According to PBE, a (010) slab of TiVO$_4$ (Pmn2$_1$, #31) (11.1 Å film) has a calculated electronic band gap of 0.00 eV.